Mg5Y3 (space group I4/mmm, no. 139) (lattice parameters set to Mg5Sc3 values) was studied in MS2, where its density of states within about 0.2 eV of the Fermi energy equals 0.694 states/eV per atom. Within WC, MgLaAgIn (space group F-43m, no. 216) is found to have a density of states within about 0.2 eV of the Fermi energy of 0.440 states/eV per atom and an average Fermi velocity of 6.325 10⁵ m/s. Ti3Ni2Zn3 (space group P-62m) (on the lattice of Ti3Ni2Au3) was studied in optPBE-vdW, where its density of states within about 0.2 eV of the Fermi energy equals 0.990 states/eV per atom. Within DFT-PBEsol, MgLaNi2Bi2 (space group P-3m1, no. 164) is found to have a density of states within about 0.2 eV of the Fermi energy of 0.573 states/eV per atom. tetragonal SrCuO2 (+0.8% biaxial strain parallel to (001)) was studied in LAK, where its density of states within about 0.2 eV of the Fermi energy equals 0.178 states/eV per atom and its average Fermi velocity equals 6.780 10⁵ m/s. Within MS2, WMoRhAg (space group Pmmm) is found to have a density of states within about 0.2 eV of the Fermi energy of 0.895 states/eV per atom and an average Fermi velocity of 3.429 10⁵ m/s. Nb was studied in MS2, where its density of states within about 0.2 eV of the Fermi energy equals 1.556 states/eV per atom and its average Fermi velocity equals 5.482 10⁵ m/s. Sc2Ti3N4 (space group P-3m1, no. 164) was studied in optB88-vdW (remark: doubtful), where its density of states within about 0.2 eV of the Fermi energy equals 0.445 states/eV per atom. Within SCAN, NbRh7 (space group Fm-3m) is found to have a density of states within about 0.2 eV of the Fermi energy of 0.903 states/eV per atom. Within DFT-HSE06, Nb6WPt (space group I4/mmm) is found to have a density of states within about 0.2 eV of the Fermi energy of 0.568 states/eV per atom, a Voigt–Reuss–Hill shear modulus of 79.64 GPa, an E_VRH of 212.9 GPa, an elastic stiffness coefficient c11 of 324.5 GPa, an elastic stiffness coefficient c12 of 179.9 GPa and an elastic stiffness coefficient c13 of 157.6 GPa. Within DFT-PBEsol, Cu4ZnSn (space group F-43m, no. 216) is found to have a density of states within about 0.2 eV of the Fermi energy of 0.213 states/eV per atom, a free-carrier plasma energy averaged over all directions of 5.785 eV and an orientation-averaged ρλ product of 14.08 10⁻¹⁶ Ω m². Within PBEsol+SOC, Ti2In (space group P63/mmc, no. 194) is found to have a density of states within about 0.2 eV of the Fermi energy of 1.385 states/eV per atom.